Computed values

PET-OMat-S (machine-learned potential) run on AgAuCuGa2 (space group Fmm2) finished: V/N = 16.4 Å^3/atom
HSE06+D3 run on ZnPbSeTe (space group P3m1, No. 156) finished: V/N = 32.1 Å^3/atom
PET-OMat-S (machine-learned potential) run on FeAl3 (space group P42/mnm) finished: V/N = 15.7 Å^3/atom
PBEsol run on Mo2Pd10Cu3Ag (space group Amm2) (remark: doubtful: it relaxed to a cell whose proportions differ from the given one's by over 8%) finished: V/N = 14.1 Å^3/atom